MgHfO3 [Cmce]
functional: MACE-MPA-0 (machine-learned potential)
bulk modulus B_0: 120 GPa